HgTa₂O₆ (P-31m) by r2SCAN → atomic volume 13.1 Å^3/atom
BaGeN₂ (I-42d) by r2SCAN → ΔHf -0.63 eV per atom
antiperovskite Dy₃AlC by r2SCAN+rVV10 → ΔHf -0.54 eV per atom
K₂FeTcO₆ (Fm-3m) by r2SCAN+U → ΔHf -1.75 eV per atom
CsSrCl₃ (Imma) by PBE → ΔHf -2.35 eV per atom
thortveitite-type Mn2P2O7 (C2/m) by r2SCAN → crystallographic density Dx 3.74 g/cm³, atomization energy per atom 5.35 eV per atom [experimental value: density 3.707 g/cm³]
NaFeGeO4 (Pc) by r2SCAN+U → ΔHf -1.85 eV per atom
LiZrIrSn (P6₃mc) by r2SCAN → atomic volume 18.1 Å^3/atom
VWN₂ (Pbcm) by r2SCAN → calculated energy band gap 0.36 eV
Mn₄NI₅ (I-4) by r2SCAN+U+rVV10 → largest site-resolved magnetic moment 3.88 Bohr magnetons, magnetic polarization J 0.00 T, E(lowest non-FM order) − E(FM) -105 meV per magnetic atom
YRh₂Sn (Fm-3m) by PBE → net magnetic moment μ 0.00 μB/atom
K₂ZnI₄ (Cmcm) by HSE06 → calculated smallest direct band-gap energy Eg,dir 4.09 eV
Th₂AsCl₂ (R-3m) by PBE → net magnetic moment μ 0.00 μB/atom
half-Heusler LuNiSb (F-43m) by PBE → calculated smallest direct band-gap energy Eg,dir 1.10 eV
Hg₂PtF₆ (I4/mmm) by HSE06 → atomic volume 24.2 Å^3/atom
TeO₂ (P4₁2₁2) by r2SCAN → calculated energy band gap 3.80 eV [experimental value: optical gap 3.75 eV (α)]